DFT results

Calculations on the (001) facet of orthorhombic tin germanide (SnGe3) (space group Cmcm) (H-passivated thin film, t = 8.3 Å) with DFT-PBEsol yield an EA of 3.66 eV.